Formula & Symmetry & measured & Theory & Bulk elastic modulus [GPa] \\
\hline
3R-WSe2 & R3m & WSe2 (P63/mmc): bulk modulus 72 GPa & r2SCAN+rVV10 & 52 \\
SrRh$_{2}$GeAs & No. 107 & - & DFT-r2SCAN & 77 \\
Cr5Ge3C & P63/mcm & - & DFT-r2SCAN & 70 \\
AgCrF$_{6}$ & No. 2 & - & r2SCAN+U+rVV10 & 40 \\
C8H10BrNO & P-1 & - & r2SCAN+rVV10 & 17 \\
Cs3BiSe3 & P213 & - & r2SCAN+rVV10 & 12 \\
V$_{4}$CrIr & No. 65 & - & DFT-r2SCAN & 187 \\
MnCo5Al4 & P4/mmm & - & DFT-r2SCAN & 183 \\
FeB$_{2}$O$_{4}$ & No. 2 & - & r2SCAN+U & 177 \\
Sr2Zn2Ga3 & C2/m & - & DFT-r2SCAN & 43 \\
Cu$_{2}$AlSnSe$_{4}$ & No. 121 & - & DFT-r2SCAN & 60 \\
FeIr$_{2}$Ge$_{4}$ & No. 12 & - & DFT-r2SCAN & 104 \\